- orthorhombic SrPdAuGe2 (F222): PET-MAD-S 1.6 (machine-learned potential) mixing energy relative to SrPd2Ge2 and SrAu2Ge2 in the I4/mmm structure 1.378 meV per atom